Q: What does r2SCAN meta-GGA give for PtP (R-3m) (biaxially strained by -4.5% in the (0001) plane)?
A: The volume is 17.5 Å^3/atom.